Computed values

| crystal | space group | case | method | calculated electronic band gap of the fully K-deintercalated structure [eV] |
|---|---|---|---|---|
| potassium tetrafluoromanganate(III) | P2$_1$/c, monoclinic | element: K | r2SCAN+U | 1.43 |